{"compound": "an isolated pair of neutral In and Pt atoms", "system": "lowest electronic state found, relative to the separate atoms", "method": "scalar-relativistic ωB97M-V", "remark": "not checked against measurements", "pair interaction energy at an interatomic distance of 0.4 Å [eV]": 8376.8, "pair interaction energy at an interatomic distance of 0.45 Å [eV]": 5824.1, "pair interaction energy at an interatomic distance of 0.5 Å [eV]": 4181.8, "pair interaction energy at an interatomic distance of 0.6 Å [eV]": 2312.1, "pair interaction energy at an interatomic distance of 0.7 Å [eV]": 1329.0, "pair interaction energy at an interatomic distance of 0.8 Å [eV]": 783.2}
{"compound": "interstitial H2 in amorphous Ga-Zn-O (Ga:Zn = 1:2)", "system": "mean of void-adjacent sites", "method": "hybrid DFT (HSE06)", "remark": "a learned potential made the glass; not checked against measurements", "lowest one-step dissociation barrier of H2 to M–H and O–H (charge 0) [eV]": 0.46, "lowest single-hop diffusion barrier for H2 (q = 0) [eV]": 0.87}
{"compound": "Be dopant on the Al sublattice at the (11-20)-plane 180° domain wall in wurtzite AlN", "system": "armchair inversion domain wall, charge state q = -1, areal defect density 1/(107 Å²), flat-wall motion", "method": "r2SCAN on r2SCAN+rVV10 geometries", "remark": "not checked against measurements; uncorrected for its images' field, which can attract the wall", "migration barrier for the domain-wall step through the defect, easier direction [eV]": 1.938, "activation energy for the domain wall to step through the defect (harder direction) [eV]": 1.938, "ΔE_barrier for the DW to pass the defect, overall, easier direction [eV]": 2.176, "largest overall uphill energy for the domain wall to get past the defect, harder of the two directions [eV]": 2.195}
{"compound": "phosphorus impurity at the (10-11)[1-210] symmetric tilt boundary in hexagonal close-packed ruthenium", "system": "solute coverage of one atom per 0.66 nm²", "method": "DFT (PBEsol)", "remark": "only its sign in r2SCAN was checked against measurements", "solute-induced change in the work of separation per solute atom in the Rice-Wang model, solute staying where cleavage leaves it (negative = embrittling) [eV]": -1.19}
{"compound": "aqueous conversion of [Ni(C2H8N2)2(H2O)2]²⁺ (octahedral, triplet, ligand bound by 4 amine N) to [Ni(C2H8N2)2]²⁺ (square planar, singlet, ligand bound by 4 amine N)", "system": "balanced by liquid water; ligand, in any protonation state: ethylenediamine", "method": "ωB97M-V/SMD//B3LYP-D4 with no outer waters", "remark": "not checked against measurements", "standard Gibbs free energy change at 25 °C [kJ mol⁻¹]": 38.7}
{"compound": "rutile germania", "system": "N-on-O substitution, q = -1, defect density 1×10²⁰ cm⁻³, without phonon-carrier scattering", "method": "r2SCAN + T-matrix and Boltzmann transport", "remark": "this method missed its lab check on dopants that give free carriers", "mean rate of pure mass-difference scattering of phonons by defects at 1.5 THz [ns⁻¹]": 0.00011, "mean rate of pure mass-difference scattering of phonons by defects at 2 THz [ns⁻¹]": 0.00034, "mean rate of pure mass-difference scattering of phonons by defects at 3 THz [ns⁻¹]": 0.0016, "mean rate of pure mass-difference scattering of phonons by defects at 4 THz [ns⁻¹]": 0.0044, "mean rate of pure mass-difference scattering of phonons by defects at 6 THz [ns⁻¹]": 0.034, "mean rate of pure mass-difference scattering of phonons by defects at 8 THz [ns⁻¹]": 0.23}
{"compound": "gaseous MgH(OiPr)", "system": "name: hydrido(isopropoxo)magnesium", "method": "B2GP-PLYP-D3(BJ)//ωB97X-D3(BJ)", "remark": "not checked against measurements", "ionization energy without geometry relaxation [eV]": 9.46, "AIE [eV]": 8.91, "electron affinity (adiabatic) [eV]": 0.20, "vertical detachment energy of the anion [eV]": 0.80}
{"compound": "amorphous indium gallium zinc oxide with an atomic ratio of In:Ga:Zn = 1:2:1", "system": "H atom (of a hydroxyl; nearest O at 0.970 and 2.34 Å; its O has Ga at 2.05 Å (which has 4 O), Zn at 2.07 Å (4 O), In at 2.28 Å (5 O)) at interstitial H (charge -1; as a hydroxyl; nearest metals Ga at 2.3 Å, Zn at 2.3 Å, In at 2.6 Å, Ga at 2.8 Å and Ga at 3.0 Å)", "method": "HSE06 on r2SCAN geometries", "remark": "such values missed their lab check, which had only other elements; a learned potential made the glass; it may ionize in a larger cell; metals trap two of the electrons, and in HSE06 such forms are almost never as stable as charge +1", "²H C_Q [MHz]": 0.291, "quadrupolar asymmetry parameter ηQ": 0.04}